First-principles data

According to optB88-vdW//rev-vdW-DF2, the NH<sub>3</sub> adsorbate on the Ru(0001) slab with a pre-existing adlayer of 1.3 Cp rings/nm² (simulation cell of 1.59 nm² in the surface plane) (remark: the same calculation in rev-vdW-DF2 missed its lab check on clean surfaces; the clean surface's cell may differ in width) has a change in adsorption energy relative to the clean surface (positive = weaker binding) of 0.16 eV.
According to r2SCAN+rVV10, the etch step (*N)2(*NH)Si(NH2) + HF(g) + NH3(g) → (*N)2(*NH)SiF + NH3(g) + NH3(g) (HF replacing NH2, with NH3 as the proton's relay) on β-Si<sub>3</sub>N<sub>4</sub>(0001) with surface densities of 6.0 NH<sub>2</sub>/nm² and 6.0 NH/nm² (lateral cell area of 1.50 nm²) has a ZPVE correction to the pre-reaction co-adsorption energy of both molecules of 0.17 eV and a ZPE(separated products) − ZPE(separated reactants) of 0.03 eV.
According to CCSD(T)//ωB97X-D3(BJ), the gas-phase ligand exchange Si(CH3)3(N(CH3)2) + AlH3 → SiH(CH3)3 + AlH2(N(CH3)2) (remark: not checked against measurements) has an activation enthalpy at 298 K relative to the separated reactants on the singlet surface of -16.1 kJ mol⁻¹.
At the PBE0-D3(BJ) level, the gas-phase reaction SiMe3Cl + NH3 → SiMe3(NH2) + HCl shows a reaction enthalpy at 298 K of 60.1 kJ mol⁻¹ and an entropy of reaction at 298 K and 1 bar of 8 J/(mol K).
According to HSE06 ΔSCF on r2SCAN geometries, an O atom (neighbours Ga at 1.83 Å (which has 4 O), In at 2.13 Å (5 O), In at 2.16 Å (5 O)) in amorphous In-Ga-Zn-O (In:Ga:Zn = 2:1:1) (sample 7, generated by quenching, no defect introduced) (remark: not checked against measurements; a learned potential made the glass) has an O 1s binding energy relative to the average for oxygen in the defect-free film of -0.10 eV.
At the ωB97M-V/SMD//B3LYP-D4 with no outer waters and a literature proton hydration energy level, the aqueous half-reaction [MoOF5(OH)]²⁻ + e⁻ ⇌ [MoOF5(OH)]³⁻ (remark: this method missed its lab check; the method's mean absolute error on like measurements is 0.49 V) shows an E°_red (vs. SHE) of -0.82 V.
At the transition-state theory on HSE06-D3(BJ)//r2SCAN+rVV10 level, tetrakis(dimethylamido)hafnium adsorbed on a full inhibitor layer of ethanol (bound by EtOH + OH* → C2H5O* + H2O; 5.4 per nm²), less one molecule per cell, on amorphous Al<sub>2</sub>O<sub>3</sub> with 7.2 OH per 100 Å² of surface (at a gas pressure of 10 Pa, in a 1.11 nm² simulation cell) (remark: not checked against measurements; one patch of a glass that a learned potential made; the slab has a lower form; with estimated vibrations) shows a log10(equilibrium coverage) of the molecularly adsorbed species at 250 °C, as a fraction of sites and with reactions neglected of -7.0.
At the r2SCAN+rVV10 level, EtCOOH adsorbed on α-cristobalite SiO2(101) with 2.4 OSiMe3 and 2.4 OH per nm² (molecular adsorbate, areal density 0.61 nm⁻²) (remark: distant slab atoms move, so it may depend on the cell's size; one of several forms of this termination; at best metastable, as a reacted form is lower in r2SCAN+rVV10) shows an energy cost of deforming the surface to its adsorbed geometry of 0.22 eV, an energy cost of distorting the adsorbate from its free geometry to its adsorbed geometry of 0.04 eV, an interaction energy of the strained adsorbate and surface in the distortion/interaction analysis of -1.12 eV and a change in nonlocal dispersion energy on adsorption of -0.35 eV.
According to hybrid DFT (HSE06), Sc_W defect in a free-standing 2H-WSe<sub>2</sub> monolayer (remark: such sites, shapes and spins missed their lab check) has a total spin moment, charge state -2 of 1 μ_B, a d<sub>NN</sub>(Sc–Se), q = -2 of 2.59 angstrom and a Bader charge of the Sc atom in charge state -2 of 1.65 e.
According to r2SCAN+rVV10, a surface Hf atom (bonded to 6 O, and to N of the adsorbate; 3.0 Å below the adsorbate-free surface's top heavy atom) beside the adsorbed product of the step O-H* + Hf(NMe2)4 → O-Hf(NMe2)3* + HNMe2 on a-HfO<sub>2</sub> functionalized with OH at 6.7 groups/nm² (adsorbed at an areal density of 0.84/nm²) (remark: one small patch, and a learned potential made the glass; the product may have lower forms) has a minimum bond distance r<sub>min</sub>(Hf–O) of 2.06 angstrom, a distance from Hf to its farthest bonded O neighbor of 2.30 angstrom and a length of the Hf-N bond to the adsorbed species of 2.29 angstrom.
According to r2SCAN+rVV10, initially clean NiAl(110) after adsorption of 17.3 O atoms per nm² (lateral cell area of 0.92 nm²) (remark: a rebuilt layer, which a real surface needn't reach; r2SCAN+rVV10's magnetism here may be an artefact; this method missed its lab check on level shifts) has a vacuum level relative to the Fermi level of 6.16 eV and a ΔΦ relative to the unmodified surface of 1.29 eV.
At the B2GP-PLYP-D3(BJ)//ωB97X-D3(BJ) level, the electron-attachment-induced fragmentation of vapor-phase IrOCl<sub>2</sub> into IrOCl⁻ and neutral Cl (remark: not checked against measurements; a ground state's spin is unsure; spin-contaminated) shows a minimum energy thermochemically required for the reaction at 0 K of 0.47 eV.